First-principles data

ωB97M-V//r2SCAN+rVV10 run on surface-fluorinated α-Al2O3(0001), 10.2 F nm⁻², reaction Al* + PMe3(g) → Al(PMe3)* at a top Al atom (originally bonded to 3 F and 3 O), reconstructed surface, 1.37 nm² cell (remark: not checked against measurements; a state may be metastable; the starting site has a lower form; the surface has many rebuilt forms, and lower ones may exist) finished: reaction energy of ligand uptake = -2.12 eV
rev-vdW-DF2//r2SCAN+rVV10 run on amorphous HfO2 (6.7 F nm⁻²), reaction Hf* + CO(g) → Hf(CO)* at a top Hf atom (originally bonded to 5 F and 1 O), lateral cell area of 1.19 nm² (remark: not checked against measurements; a state may be metastable; one patch of a glass that a learned potential made; the surface is metastable, as it has a lower form) finished: reaction energy of ligand uptake = -0.20 eV
ωB97M-V//r2SCAN+rVV10 run on non-crystalline AlF3, reaction AlBr2* + F* + SiBr4(g) → AlBr3* + SiFBr3(g) at a top Al atom (originally bonded to 5 F), lateral cell area of 1.39 nm² (remark: not checked against measurements; a state may be metastable; one site of one small amorphous model) finished: reaction energy of ligand uptake = 0.57 eV